{"formula": "carbon dioxide", "sg": "Pbcn, #60", "case": "at a pressure of 3 GPa", "xc": "PBEsol+D3(BJ)", "remark": "doubtful", "hole effective mass (harmonic mean over directions) [m₀]": 2.507}
{"formula": "H2InCl5", "sg": "P1, #1", "xc": "HSE06+D3", "remark": "doubtful", "hole effective mass (harmonic mean over directions) [m₀]": 2.564}
{"formula": "CB4Cl6O", "sg": "R3m, #160", "xc": "r2SCAN+D3(BJ)", "remark": "doubtful", "hole effective mass (harmonic mean over directions) [m₀]": 6.038}
{"formula": "Li2CaPH", "sg": "Cmcm", "xc": "DFT-r2SCAN", "hole effective mass (harmonic mean over directions) [m₀]": 0.440}
{"formula": "PbBaO2", "sg": "P4/mmm, #123", "xc": "DFT (LDA)", "hole effective mass (harmonic mean over directions) [m₀]": 0.131, "G_VRH [GPa]": 42.61, "E_VRH [GPa]": 111.7, "elastic modulus C11 [GPa]": 147.8, "elastic modulus C12 [GPa]": 86.23}
{"formula": "CdPb3SSe3", "sg": "Imm2, #44", "case": "uniaxially strained by +1% along [100]", "xc": "DFT-PBEsol", "hole effective mass (harmonic mean over directions) [m₀]": 0.231}
{"formula": "C8H12O4", "sg": "P-1, #2", "xc": "TASK", "remark": "doubtful", "hole effective mass (harmonic mean over directions) [m₀]": 2.608}
{"formula": "magnesium dicarbide", "sg": "P4_2/mnm, #136", "case": "(100) in-plane biaxial strain of +1.5%", "xc": "DFT-HSE06", "remark": "doubtful", "hole effective mass (harmonic mean over directions) [m₀]": 1.335}
{"formula": "Ca3In2O5Se", "sg": "P4/mmm", "xc": "EV93", "remark": "doubtful", "hole effective mass (harmonic mean over directions) [m₀]": 1.002}
{"formula": "Rb2SBr4", "sg": "I4/mmm, #139", "case": "+1.5% shear, axes [100] and [001]", "xc": "DFT-PBEsol", "remark": "doubtful: two programs disagree under PBEsol", "hole effective mass (harmonic mean over directions) [m₀]": 5.767}
{"formula": "oxygen", "sg": "C2/m, #12", "case": "at a pressure of 6 GPa", "xc": "r2SCAN+D3(BJ)", "remark": "doubtful", "hole effective mass (harmonic mean over directions) [m₀]": 1.973}
{"formula": "Bi2PS2", "sg": "C2/m, #12", "xc": "mTASK", "hole effective mass (harmonic mean over directions) [m₀]": 0.318}
{"formula": "C16H10ZnN4O2", "sg": "P-1", "case": "at 2 GPa", "xc": "vdW-DF3-opt2", "hole effective mass (harmonic mean over directions) [m₀]": 1.827}
{"formula": "CaSr2NAs", "sg": "Imma, #74", "xc": "DFT-HSE06", "hole effective mass (harmonic mean over directions) [m₀]": 0.286}
{"formula": "Ga2Te5", "sg": "I4/m", "case": "+1.12% shear strain between [001] and [100]", "xc": "DFT-HSE06", "remark": "doubtful", "hole effective mass (harmonic mean over directions) [m₀]": 0.457}
{"formula": "C18H4F4N4Te4", "sg": "P-1, #2", "xc": "DFT (LDA)", "remark": "doubtful: it relaxed to a cell whose proportions differ from the given one's by over 8%", "hole effective mass (harmonic mean over directions) [m₀]": 1.806}